Calculated properties

* ordered Mg0.2Cd0.8Te (I-4): GGA-PBEsol (remark: doubtful) static εr 10.8
* beta-Y2Si2O7 (C2/m), -2% (001) biaxial strain: r²SCAN static εr 8.5